{"formula": "BaSi2TeO8", "sg": "C2/m", "case": "point defect Al(Si), site fraction 1/6", "xc": "r2SCAN+D3(BJ)", "net spin magnetization integrated over the cell [Bohr magnetons]": 1, "highest spin moment of any atom [Bohr magnetons]": 0.749}
{"formula": "Na2TiGeO5", "sg": "P4/nmm", "case": "neutral point defect H(i), supercell of 36 atoms", "xc": "DFT (r2SCAN)", "net spin magnetization integrated over the cell [Bohr magnetons]": 1}
{"formula": "La3ScO6", "sg": "R-3", "case": "neutral Sc vacancy (site 1 of 2), 40-atom cell", "xc": "DFT (PBEsol)", "net spin magnetization integrated over the cell [Bohr magnetons]": 3, "highest spin moment of any atom [Bohr magnetons]": 0.184}
{"formula": "Fr2SiCl6", "sg": "Fm-3m", "case": "point defect S(Cl), site fraction 1/24", "xc": "DFT (PBEsol)", "remark": "doubtful: the cell isn't fully relaxed", "net spin magnetization integrated over the cell [Bohr magnetons]": 1, "highest spin moment of any atom [Bohr magnetons]": 0.490}
{"formula": "Cd2HfSnO6", "sg": "R3", "case": "point defect Al(Sn), site fraction 1/4", "xc": "optPBE-vdW", "remark": "doubtful: the moment doesn't fit the electron count, so bands are partly filled on this k-mesh", "net spin magnetization integrated over the cell [Bohr magnetons]": 0.852, "highest spin moment of any atom [Bohr magnetons]": 0.083}
{"formula": "VAl4O7", "sg": "Cmcm", "case": "point defect Nb(V), site fraction 1/4", "xc": "DFT (PBEsol)", "net spin magnetization integrated over the cell [Bohr magnetons]": 11.97, "highest spin moment of any atom [Bohr magnetons]": 2.285}
{"formula": "ZrP2O7 (zirconium(IV) pyrophosphate)", "sg": "Pnnm", "case": "point defect Si(P), site fraction 1/8", "xc": "DFT (PBEsol)", "net spin magnetization integrated over the cell [Bohr magnetons]": 0.929, "highest spin moment of any atom [Bohr magnetons]": 0.154}
{"formula": "Hf2SnS4Se2", "sg": "P3m1", "case": "P substituting for S (site 4 of 4), 1 in 16", "xc": "DFT (PBEsol)", "remark": "doubtful: the moment doesn't fit the electron count, so bands are partly filled on this k-mesh", "net spin magnetization integrated over the cell [Bohr magnetons]": 0.749, "highest spin moment of any atom [Bohr magnetons]": 0.276}
{"formula": "Rb2Ag4S3", "sg": "C2/m", "case": "point defect Pb(Ag) (8-fold site), 12.5% Pb substitution", "xc": "DFT (r2SCAN)", "remark": "doubtful", "net spin magnetization integrated over the cell [Bohr magnetons]": 0.200, "highest spin moment of any atom [Bohr magnetons]": 0.034}
{"formula": "FrNa2P", "sg": "Pmmn", "case": "neutral point defect V(Fr), supercell of 32 atoms", "xc": "DD-RSH-CAM", "net spin magnetization integrated over the cell [Bohr magnetons]": 1, "highest spin moment of any atom [Bohr magnetons]": 0.091}
{"formula": "Sr2HfTiO6", "sg": "C2/m", "case": "point defect In(Ti), site fraction 1/4", "xc": "r2SCAN+D3(BJ)-ATM", "net spin magnetization integrated over the cell [Bohr magnetons]": 1, "highest spin moment of any atom [Bohr magnetons]": 0.112}
{"formula": "CaGe2O5", "sg": "Pbam", "case": "point defect Ag(Ca), site fraction 1/4", "xc": "DFT (PBEsol)", "net spin magnetization integrated over the cell [Bohr magnetons]": 1, "highest spin moment of any atom [Bohr magnetons]": 0.426}
{"formula": "In7P6As", "sg": "R3m", "case": "point defect Pb(In) (site 2 of 7), site fraction 1/21", "xc": "N12", "remark": "doubtful", "net spin magnetization integrated over the cell [Bohr magnetons]": 0.105, "highest spin moment of any atom [Bohr magnetons]": 0.012}
{"formula": "RbKS", "sg": "Pnma", "case": "point defect Ca(Rb), site fraction 1/8", "xc": "AM05", "net spin magnetization integrated over the cell [Bohr magnetons]": 0.926, "highest spin moment of any atom [Bohr magnetons]": 0.173}
{"formula": "Zn4SSeTe2", "sg": "Pmm2", "case": "neutral point defect Te(Zn) (next to 2 Se and 2 Te), supercell of 32 atoms", "xc": "r2SCAN+D4", "net spin magnetization integrated over the cell [Bohr magnetons]": 2, "highest spin moment of any atom [Bohr magnetons]": 0.630}
{"formula": "CdZn5S4Te2", "sg": "P3m1", "case": "point defect Bi(Te) (site 1 of 2), site fraction 1/8", "xc": "PBEsol+D3(BJ)", "remark": "doubtful: the moment doesn't fit the electron count, so bands are partly filled on this k-mesh", "net spin magnetization integrated over the cell [Bohr magnetons]": 0.678, "highest spin moment of any atom [Bohr magnetons]": 0.126}
{"formula": "Sr3Zr2RuO9", "sg": "P4/mmm", "case": "Y substituting for Sr (site 1 of 2), 1 in 6", "xc": "DFT (PBEsol)", "remark": "doubtful", "net spin magnetization integrated over the cell [Bohr magnetons]": 3.003}
{"formula": "Rb3BiF6", "sg": "R3", "case": "neutral point defect V(Rb) (site 3 of 3), supercell of 30 atoms", "xc": "GAM", "net spin magnetization integrated over the cell [Bohr magnetons]": 1, "highest spin moment of any atom [Bohr magnetons]": 0.253}
{"formula": "Sr4N2HBr", "sg": "R-3m", "case": "point defect C(N), site fraction 1/8", "xc": "DFT (r2SCAN)", "net spin magnetization integrated over the cell [Bohr magnetons]": 1, "highest spin moment of any atom [Bohr magnetons]": 0.644}
{"formula": "ZrTiSe2Te2", "case": "point defect Sc(Zr) in a sheet, site fraction 1/12", "xc": "HSEsol", "remark": "doubtful", "net spin magnetization integrated over the cell [Bohr magnetons]": 0.995}
{"formula": "MnBr2 (manganous bromide)", "sg": "P63mc", "case": "neutral point defect V(Mn), supercell of 24 atoms", "xc": "rev-vdW-DF2", "net spin magnetization integrated over the cell [Bohr magnetons]": 33, "highest spin moment of any atom [Bohr magnetons]": 4.395}
{"formula": "Mg3MnO4", "sg": "Pmmm", "case": "point defect N(O) (site 1 of 3), site fraction 1/16", "xc": "hybrid DFT (HSE06)", "remark": "doubtful", "net spin magnetization integrated over the cell [Bohr magnetons]": 0.000, "highest spin moment of any atom [Bohr magnetons]": 4.515}
{"formula": "YAlGeO5", "sg": "Pbam", "case": "point defect Si(Al), site fraction 1/4", "xc": "DFT (PBEsol)", "remark": "doubtful: the moment doesn't fit the electron count, so bands are partly filled on this k-mesh", "net spin magnetization integrated over the cell [Bohr magnetons]": 0.500, "highest spin moment of any atom [Bohr magnetons]": 0.043}
{"formula": "CaPdF5", "sg": "C2/c", "case": "O substituting for F (site 1 of 3), 3.33% O", "xc": "DFT (PBEsol)", "remark": "doubtful: a missing or small moment may come from starting with too little spin, or none", "net spin magnetization integrated over the cell [Bohr magnetons]": 1, "highest spin moment of any atom [Bohr magnetons]": 0.267}